DFT results

AlFeNb (space group Cmcm, no. 63) / r2SCAN / formation energy: -0.3 eV/atom
MgCa3O(100) slab (space group Pm-3m, no. 221) / r2SCAN (remark: on the Ca2O side of (100), N next to Ca, H to O) / energy of NH3's fragments side by side in r2SCAN: -0.20 eV